First-principles data

Calculations on CoPdMn in P-3m1 with DFT (PBEsol) (remark: not the ground state; doubtful) yield a total magnetic moment per atom of 1.36 μB per atom. Calculations on NiAs-type CrTe in P63/mmc (-2.4% biaxial strain in the (11-20) plane) with BLYP yield a total magnetic moment per atom of 1.57 μB per atom. In the lab, unstrained CrTe (P63/mmc) shows a saturation moment per atom of 1.2 μB (extrapolated to 0 K). With rev-vdW-DF2, we obtain for Mo2 Re1 S8 Ti1 in #187 a total magnetic moment per atom of 0.05 μB per atom. Calculations on Mn2 Ta1 in #194 with DFT (PBE) yield a total magnetic moment per atom of 0.30 μB per atom. Calculations on O8 Ti1 W1 Zr2 in #6 with DFT-LDA yield a total magnetic moment per atom of 0.00 μB per atom. Calculations on Fe1 O18 Pb2 Ta6 in #8 with r2SCAN meta-GGA yield a total magnetic moment per atom of 0.15 μB per atom. With DFT (PBEsol), we obtain for Co1 Cu1 Ta1 in #63 (strained +3% in shear between [001] and [010]) a total magnetic moment per atom of 0.18 μB per atom. Calculations on a two-dimensional crystal of Cr1 Se4 Ta1 with WC yield a total magnetic moment per atom of 0.41 μB per atom. Calculations on Li2 Ni1 O7 Ta2 in #63 with r2SCAN meta-GGA yield a total magnetic moment per atom of 0.00 μB per atom. With r2SCAN meta-GGA, we obtain for Fe1 La3 O6 in #156 a total magnetic moment per atom of 0.50 μB per atom. With DFT (PBEsol), we obtain for Al5 Co1 Ni2 Ru1 in #25 (pressure: 16 GPa) (remark: doubtful) a total magnetic moment per atom of 0.09 μB per atom. With SCAN, we obtain for WVSe3Te in P3m1 a total magnetic moment per atom of 0.17 μB per atom. With DFT (PBE), we obtain for Tl4VSnF12 in P-3m1 a total magnetic moment per atom of 0.06 μB per atom. Calculations on Hf2 O8 Ti1 V1 in #8 (biaxial ε$_∥$ = +3.6%, (001) plane) with DFT (PBEsol) yield a total magnetic moment per atom of 0.08 μB per atom. Calculations on Fe2 Ga1 O4 in #74 (+2.4% biaxial (001) strain at constant perpendicular cell length) with DFT (PBE) yield a total magnetic moment per atom of 0.05 μB per atom. In the lab, unstrained Fe2 Ga1 O4 (spinel, Fd-3m) shows a saturation moment per atom of 0.667 μB (slowly cooled). Calculations on Cr3 Te4 in #12 (FM ordering) with HSE06 hybrid DFT yield a total magnetic moment per atom of 1.43 μB per atom. Measurements on Cr3 Te4 (C2/m) find a saturation moment per atom of 0.857 μB (approximate, printed per Cr atom). Calculations on Cr1 S4 V1 in #10 (biaxial ε$_∥$ = -3%, (001) plane) with PBE+D3(BJ) yield a total magnetic moment per atom of 0.00 μB per atom. Calculations on Cr1 N4 Nb3 in #12 with optB86b-vdW (remark: not the ground state) yield a total magnetic moment per atom of 0.30 μB per atom. Calculations on B1 Mo1 Ni1 in #62 with DFT (PBE) yield a total magnetic moment per atom of 0.00 μB per atom. With DFT (PBEsol), we obtain for Fe2 Mn1 in #12 (biaxial ε$_∥$ = +1.5%, (001) plane) a total magnetic moment per atom of 0.00 μB per atom. With DFT-LDA, we obtain for Mn2IrCo in C2/m (at 7.5 GPa) (remark: not the ground state) a total magnetic moment per atom of 0.00 μB per atom. Calculations on S7 Se1 Sn2 V2 in #156 (+2% strain applied along the [11-20] axis) with PBE+D3(BJ) yield a total magnetic moment per atom of 0.18 μB per atom. Calculations on B1 GdN (biaxial ε$_∥$ = -0.5%, (110) plane) with r²SCAN+D3(BJ) yield a total magnetic moment per atom of 3.50 μB per atom. In experiments on unstrained GdN (Fm-3m), the saturation moment per atom is 3.5 μB. Calculations on EuSnNAs in P3m1 with r2SCAN meta-GGA yield a total magnetic moment per atom of 1.78 μB per atom.